Calculated properties

According to DFT-PBEsol, the (110) surface plane of WGeSi in I4mm (4.6 Å film) has a work function φ of 4.59 eV.

According to DFT-r2SCAN, the (100) surface plane of TiNiGe in Pnma (9.2 Å film) has a work function φ of 2.83 eV.

According to DFT (LDA), the (100) surface of MgZr2TiBi2 in Immm (4.2 Å film) has a work function φ of 3.47 eV.

According to PBE+D3(BJ), an atomically thin sheet of VOBr in Pmmn (1 layer) has a work function φ of 4.92 eV.

At the DFT (LDA) level, an atomically thin sheet of 1T-TiSSe in P3m1 (2 layers) (remark: doubtful) shows a work function φ of 5.74 eV.

At the DFT-PBEsol level, the (010) surface of WMo3 in Cmmm (8.9 Å film) shows a work function φ of 4.72 eV.

At the DFT-r2SCAN level, the (11-20) surface plane of C40 WSi2 (10.0 Å film) shows a work function φ of 4.57 eV. When WSi2 (I4/mmm) is measured, the work function is 4.62 eV.

According to DFT-r2SCAN, the (100) surface plane of TaWN2 in Imm2 (4.4 Å film) has a work function φ of 4.25 eV.

According to DFT-PBEsol, the (100) surface plane of C54 TiSi2 in Fddd (4.8 Å film) has a work function φ of 3.95 eV. When TiSi2 (Fddd) is measured, the work function is 4 eV (approximate mid-value of reported values).

At the RPBE level, the (110) surface of δ-TiH2 in Fm-3m (6.2 Å film) shows a work function φ of 2.49 eV.

At the DFT-PBE level, the (111) surface plane of face-centered cubic Ru (19.8 Å film) shows a work function φ of 4.93 eV. Experiment gives Ru (hexagonal close packed, P63/mmc) a work function of 4.71 eV.

According to r2SCAN+rVV10, the (001) surface plane of HfTa2C3 in Immm (4.8 Å film) has a work function φ of 4.31 eV.

At the optB88-vdW level, the (100) surface plane of ordered PtGe0.5Si0.5 in Pmn21 (3.7 Å film) shows a work function φ of 5.05 eV.

At the MS2 level, a (111) film of Pd (about 11 Å thick) shows a work function φ of 5.23 eV.

According to DFT-PBEsol, the (100) surface plane of HfTi5N6 in C2/m (9.0 Å film) has a work function φ of 3.24 eV.

At the DFT (LDA) level, the (100) surface of CaCo2P2 in I4/mmm (7.6 Å film) shows a work function φ of 4.30 eV.

According to AM05, the (100) surface plane of NiPdSi2 in Pmn21 (5.1 Å film) has a work function φ of 4.39 eV.

According to DFT-PBE, the (100) surface plane of NbWMo in Fmm2 (8.0 Å film) has a work function φ of 4.03 eV.

According to DFT-PBE, Pb_In in a sheet of InGaSe3 (14.3% Pb) (remark: doubtful) has a work function φ of 5.66 eV.

According to DFT-PBE, the (001) surface plane of TiCr2Si6 in C222 (12.7 Å film) (remark: doubtful) has a work function φ of 4.43 eV.

At the DFT-PBE level, a film, in (100) orientation, of ordered Mg0.75Zn0.25O (about 8 Å thick, with Cu for the outermost Mg) shows a work function φ of 5.21 eV.

At the DFT-PBE level, the (110) surface of B2 HfCo in Pm-3m (8.9 Å film) shows a work function φ of 3.94 eV.

At the DFT (LDA) level, the (110) surface of Heusler Co2MnSi in Fm-3m (7.8 Å film) shows a work function φ of 5.11 eV.

At the DFT-PBE level, the (11-20) surface plane of Ta2Nb2C3 in R3m (7.8 Å film) shows a work function φ of 3.86 eV.

At the DFT (LDA) level, the (100) surface plane of TiCoSi in Pnma (6.1 Å film) shows a work function φ of 4.78 eV.

At the DFT (LDA) level, the (101) surface plane of WNi in P4/mmm (10.8 Å film) shows a work function φ of 5.36 eV.

At the revTPSS level, the (010) surface plane of HfPtSi in Pnma (7.8 Å film) shows a work function φ of 4.51 eV.

At the DFT (LDA) level, the (010) surface plane of PbSi3CGe3 in Cm (3.8 Å film) shows a work function φ of 5.07 eV.

At the vdW-DF-cx level, an atomically thin sheet of La2TeI2 in R-3m (2 layers) shows a work function φ of 3.84 eV.

According to DFT-PBE, the (010) surface of TiNbO4 in Cmmm (10.2 Å film) has a work function φ of 4.26 eV.

According to RPBE, the (11-20) surface plane of Ti2CO in R-3m (4.5 Å film) has a work function φ of 2.83 eV.

At the DFT-PBEsol level, the (111) surface plane of ThTl3 in Pm-3m (8.2 Å film) shows a work function φ of 3.84 eV.